First-principles data

Sr2PtGa (space group R3m) by r²SCAN -> ⟨ε2^inter⟩ (λ = 800–2500 nm) 19.3, average 700–1350 nm optical absorption per particle volume for a small spherical nanoparticle in water 12.4 μm² per μm³, average 400–700 nm optical absorption per particle volume for a small spherical nanoparticle in water 41.7 μm² per μm³